Simulation summary

* reaction MoCp(CO)2(NO)* → MoCp(CO)2* + NO* on Mo(110) precovered with 9.1 NH per nm², 1.75 nm² cell: harmonic transition-state theory on RPBE//rev-vdW-DF2 (remark: the layer has a lower arrangement that the search missed; the layer rearranges into a higher form than its reference, and a lower one may exist; may be too fast, as any rise to the separated fragments isn't counted) base-10 logarithm of the forward reaction rate constant in s⁻¹ at 200 °C 2.9, base-10 logarithm of the forward reaction rate constant in s⁻¹ at 300 °C 4.6, base-10 logarithm of the forward reaction rate constant in s⁻¹ at 400 °C 5.9, log₁₀ of the reaction probability per gas-surface collision at 300 °C, without blocking by the layer 0.0
* the reaction Ru(cymene)(chd)* → Ru(cymene)* + chd* on Ru(0001) precovered with 10.1 H per nm², 1.59 nm² cell, chd: 1,3-cyclohexadiene, cymene: p-cymene: harmonic transition-state theory on RPBE//rev-vdW-DF2 (remark: the layer rearranges into a higher form than its reference, and a lower one may exist; the search may have missed a lower arrangement of the layer; the path may rise further; only an estimate, as no saddle converged; may be too fast, as any rise to the separated fragments isn't counted; the reactant is unbound in this method, so this means little) base-10 logarithm of the forward reaction rate constant in s⁻¹ at 200 °C 3.2, base-10 logarithm of the forward reaction rate constant in s⁻¹ at 300 °C 4.9, base-10 logarithm of the forward reaction rate constant in s⁻¹ at 400 °C 6.2
* acac dissociation from adsorbed Rh(acac)(CO)₂ into Rh(CO)₂* + acac* on Al-precovered Rh(111) (11.4 Al/nm²), 1.57 nm² cell, acac: acetylacetonate: harmonic transition-state theory on optB88-vdW//rev-vdW-DF2 (remark: the same calculation in rev-vdW-DF2 missed its lab check on clean surfaces' barriers; the surface itself rearranges; a bond is so stretched that an adsorbate may be little more than its pieces; it may split as it lands; the layer has a lower arrangement that the search missed; the barrier may be far too high, as the path may not begin at the reactant's lowest pose; the layer rearranges into a higher form than its reference, and a lower one may exist; the search may have missed a lower arrangement of the layer; may be too fast, as any rise to the separated fragments isn't counted) base-10 logarithm of the forward reaction rate constant in s⁻¹ at 200 °C 7.2, base-10 logarithm of the forward reaction rate constant in s⁻¹ at 300 °C 8.1, base-10 logarithm of the forward reaction rate constant in s⁻¹ at 400 °C 8.8
* reaction Ir(EtCp)* + O* → Ir* + cyclo[C(CH2CH3)(O)CHCHCHCH]* on Ir(211): harmonic transition-state theory on rev-vdW-DF2 (remark: this method missed its lab check on barriers; an adsorbate's ring lies on the surface, and has nearly left its metal; the saddle is only one stage's, and another may be higher; DFT didn't follow the whole path) lg(kf/s⁻¹) at 200 °C, site-normalised, unit coverages -17.3, lg(kf/s⁻¹) at 300 °C, site-normalised, unit coverages -12.2, lg(kf/s⁻¹) at 400 °C, site-normalised, unit coverages -8.6